DFT results

According to r2SCAN+rVV10, orthorhombic Sc$_5$As$_2$Se (Pnma) has a formation energy of -1.3 eV per atom.